Computed values

rev-vdW-DF2 predicts that SiH₂I₂* → SiHI₂* + H* on Si-terminated PtSi(011) (b < a < c) with 15.8 Si nm⁻² preadsorbed (1.58 nm² of surface per periodic cell) (remark: not checked against measurements; the surface itself rearranges; the layer rearranges into a lower form than its reference; an adsorbed state may be short-lived; the search may have missed a lower arrangement of the layer) has a reaction energy (each species adsorbed separately) of -1.26 eV. LAK on r2SCAN geometries gives an In atom (bonded to 6 O; 3.71 Å from the defect) at an O vacancy holding two H (charge 0; as two H on metals; the missing O was bonded to 2 In and 1 Ga; nearest metals In at 1.8 Å, In at 2.1 Å, Ga at 2.9 Å, In at 3.2 Å and In at 3.5 Å) in amorphous In-Ga-Zn-O (In:Ga:Zn = 10:1:1) (remark: such values missed their lab check, which had only other elements; a learned potential made the glass) a quadrupole coupling C_Q of ¹¹⁵In of -250 MHz. harmonic transition-state theory on RPBE//rev-vdW-DF2 predicts that the reaction Ir(EtCp)(cod)* + O* → Ir(EtCp)* + cyclo[CH(O)CH2CH2CHCHCH2CH2CH]* on Ir(211) precovered with 7.7 O per nm² (1.82 nm² cell, cod: 1,5-cyclooctadiene) (remark: the path may rise further; only an estimate, as no saddle converged; may be too fast, as any rise to the separated fragments isn't counted; further bonds break past the saddle) has a log10 of the forward rate constant in s⁻¹ (200 °C, per site at unit coverages) of -13.6, a log10 of the forward rate constant in s⁻¹ (300 °C, per site at unit coverages) of -8.6 and a log10 of the forward rate constant in s⁻¹ (400 °C, per site at unit coverages) of -5.1. one-shot HSE06 on r2SCAN+rVV10 orbitals and geometries gives a slab model of the orthorhombic Pca21 ZrO₂ (001) surface (free-standing, 6 cation layers) (polar axis c, 1×2 cell, with 2 × (OH⁻ added on the positive face and H⁺ added on the negative face), doped with 1 N for O and 1 F for O per 53 Å² cell, dopants in the middle layers) (remark: not checked against measurements) a solution energy (taking up HF and NH3 and giving off H2O) of 1.530 eV per N. PBEsol (partly with r2SCAN force constants) + T-matrix gives a substitutional Cr impurity at the In site in bixbyite indium oxide (space group Ia3̄, cubic) (In site with C2 symmetry, neutral charge state, 3 unpaired electrons) (remark: not checked against measurements; leaves out scattering by the defect's spin or reorientation; sensitive to a small gap between the defect's levels) a lowest resonant phonon-scattering frequency (sharp or broad, from the scattering phase shifts) of 4.6 THz. r2SCAN+rVV10 gives a free-standing (-111) film of 6 cation layers cut from monoclinic (P21/c) Hf0.5Zr0.5O2 (Hf and Zr in alternate planes, bare, doped with 1 La for Hf and 1 F for O per 44 Å² cell, dopants in the second cation layer) (remark: not checked against measurements) a shortest distance from La to F of 2.45 Å and a mean change in the bond vectors far from the dopants of 0.03 Å. DD-PBE0 on HSE06 geometries gives a substitutional Nb impurity at the Si site in 4H-silicon carbide (4H polytype, charge 0, spin 1/2, on the quasi-cubic site of Si, about C1 symmetry, nucleus: Si with 4 C at 1.85 to 1.89 Å, 3.11 Å from the atom with the most spin) (remark: not fully relaxed) a net spin on the atom (in its Voronoi cell) of 0.014 electrons. hybrid DFT (HSE06) gives a defect pair of a substitutional Mg impurity at the Si site and the K interstitial in alpha-quartz silica (space group P3₂21, trigonal) (charge 0, spin 1/2, about C1 symmetry, nucleus: Si with 4 O at 1.59 to 1.66 Å, 3.65 Å from the atom with the most spin) (remark: HSE06, which gave the structure, may spread the hole too far; the isotropic part lacks core polarization) a principal ²⁹Si hyperfine value (smallest in size) of 1.32 MHz, a principal ²⁹Si hyperfine value (middle in size) of 7.10 MHz and a principal ²⁹Si hyperfine value (largest in size) of 7.58 MHz. DFT (r2SCAN) gives a Zn atom (neighbours O at 1.92, 2.01 and 2.03 Å; H at 1.66 Å; nearest metal Zn at 2.94 Å; 1.66 Å from the defect) at interstitial H (charge -1; as H on metal; nearest metals Zn at 1.7 Å, Zn at 1.8 Å, Zn at 2.2 Å, Zn at 2.7 Å and Zn at 2.7 Å) in amorphous In-Zn oxide (In:Zn = 1:5) (remark: such values missed their lab check; a learned potential made the glass; usually not the lowest form at this charge) a quadrupole coupling C_Q of ⁶⁷Zn of 30.7 MHz and a field-gradient asymmetry η of 0.32. RPBE//r2SCAN+rVV10 predicts that the reaction O-H* + AlBr3 → O-AlBr2* + HBr (first ligand exchange) on hydroxylated α-Al2O3(0001), with 15.3 bridging OH per nm² (1.37 nm² cell) (remark: not checked against measurements) has a reaction energy (from the separated reactants to the separated products, at the best site found) of -0.82 eV. LAK on r2SCAN geometries gives an O atom (neighbours Ga at 1.82 Å (which has 3 O), Zn at 1.93 Å (5 O), Ga at 2.00 Å (5 O); 3.63 Å from the defect) at an O vacancy holding one H (charge 0; as H on metal; the missing O was bonded to 3 Ga; nearest metals Ga at 1.8 Å, Ga at 1.9 Å, Ga at 2.5 Å, Ga at 3.0 Å and Zn at 3.0 Å) in amorphous Ga-Zn oxide (Ga:Zn = 5:1) (remark: not checked against measurements; a learned potential made the glass; this form is never the stable one in HSE06) an isotropic ¹⁷O hyperfine coupling of -34.9 MHz, a principal ¹⁷O hyperfine value (smallest in size) of -23.6 MHz, a principal ¹⁷O hyperfine value (middle in size) of -24.2 MHz and a principal ¹⁷O hyperfine value (largest in size) of -56.8 MHz. r2SCAN+rVV10 on rescaled r2SCAN geometries gives Br trapped at a vacancy of Ni in Ni3Al (space group Pm-3m) (Br next to 8 Ni and 4 Al, including the vacancy's formation, Br taken from Br2 gas, removed Ni referred to the pure element) (remark: not checked against measurements; run without spin, though r2SCAN would give the crystal moments) a solution energy (without zero-point energy) of 2.68 eV and a solution energy (with zero-point energy from r2SCAN) of 2.70 eV.